Calculated properties

monoclinic W2MgCdO8 in P2, No. 3 was studied in PBE, where its lattice constant a equals 4.898 Å, its lattice constant b equals 5.885 Å, its lattice constant c equals 5.056 Å, its density equals 7.208 g/cm³, its mean distance to the nearest neighbour equals 1.902 Å and its β of the conventional cell equals 91.13 °.

A neutral Sb interstitial in Al5As2Sb3 in I-4m2 (30-atom cell, from the pure elements) was studied in MACE-MPA-0 (machine-learned potential), where its formation energy equals 2.79 eV.

Within PBEsol, the (001) face of monoclinic TiHfSi4 in P2/c, No. 13 (4.2 Å slab) is found to have a mean distance to the nearest neighbour of 2.451 Å, a distance between the film's outermost nuclei of 2.976 Å and a shortest distance between two atoms of 2.388 Å.

Within PBE, the Pb_Nb defect (site 2 of 4) in orthorhombic MoWNb2 in Pmm2, No. 25 (with 6.25% lead) is found to have a lattice constant a of 3.229 Å, a lattice constant b of 4.603 Å, a lattice constant c of 9.188 Å, a mean distance from the doped site to its 14 nearest neighbours of 3.039 Å and a change in volume per atom of 1.073 %.